formula & symmetry & system & method & cleavage energy [J/m²] \\
\hline
BiSbSe$_{2}$Te & R3m & 2D sheet, 2 monolayers & r²SCAN+D3(BJ) & 0.33 \\